DFT results

Crystal, Case, Method, Remark, "Et − Ev (+2/0), a-InGaZn4O7 [eV]"
"near-interfacial V_O defect containing 2 added H atoms, a-Al2O3 on a-InGaZn4O7", "2.2 Å deep in a-InGaZn4O7, measured from interface 1", HSE06, one site in one model; the glass itself may hold the carrier; this method missed its lab check, 2.46